Simulation summary

breyite (CaSiO3) in P-1, Na substituting for Ca (site 3 of 3), 1 in 6 / DFT-PBEsol / M_tot per cell 1 Bohr magnetons / max. atomic spin moment m_s 0.210 Bohr magnetons
InCu3Ga4O8 in Pmm2, neutral O vacancy (site 2 of 4), 32-atom cell / vdW-DF-cx (remark: doubtful) / M_tot per cell 0.001 Bohr magnetons
K₂BaThS₄ in P2/m, Cl on the S site (next to 2 Ba, 3 K and 1 Th), substituted fraction x = 1/16 / hybrid DFT (HSE06) (remark: doubtful) / M_tot per cell 0.000 Bohr magnetons / max. atomic spin moment m_s 0.000 Bohr magnetons
Ba₂CaPd₃O₆ in Fmmm, Ga on the Pd site (site 2 of 2), substituted fraction x = 1/6 / DFT (r2SCAN) / M_tot per cell 1 Bohr magnetons / max. atomic spin moment m_s 0.651 Bohr magnetons
scheelite-type barium tungstate in I4₁/a, Cd on the W site, substituted fraction x = 1/8 / optB86b-vdW / M_tot per cell 4 Bohr magnetons / max. atomic spin moment m_s 0.691 Bohr magnetons
Cd₄Hg₃S₆Se in R3m, neutral Cd vacancy defect (site 2 of 4), 42-atom supercell / BEEF-vdW (remark: doubtful: the moment doesn't fit the electron count, so bands are partly filled on this k-mesh) / M_tot per cell 0.978 Bohr magnetons / max. atomic spin moment m_s 0.119 Bohr magnetons
rhombohedral potassium niobium oxide, In on the Nb site, substituted fraction x = 1/7 / AM05 (remark: doubtful) / M_tot per cell 1.973 Bohr magnetons
CdZnO₂ in R3m, N on the O site (next to 3 Cd and 1 Zn), substituted fraction x = 1/16 / DFT (r2SCAN) / M_tot per cell 1.031 Bohr magnetons / max. atomic spin moment m_s 0.588 Bohr magnetons
LaSc₂BiO₆ in Pmm2, neutral F in an interstitial position, 30-atom supercell / DFT (r2SCAN) / M_tot per cell 1 Bohr magnetons / max. atomic spin moment m_s 0.163 Bohr magnetons
β-Ga2Se3 in Cc, Hg substituting for Ga (site 2 of 2), 1 in 20 / DFT (r2SCAN) / M_tot per cell 0.977 Bohr magnetons / max. atomic spin moment m_s 0.258 Bohr magnetons
BiNbO4 in P-1, Pt substituting for Bi (7-fold site), 12.5% Pt / DFT (LDA) / M_tot per cell 1 Bohr magnetons / max. atomic spin moment m_s 0.491 Bohr magnetons
SiC₂N₄ in Pn3̄m, Pt on the Si site, substituted fraction x = 1/8 / DFT (r2SCAN) / M_tot per cell 4 Bohr magnetons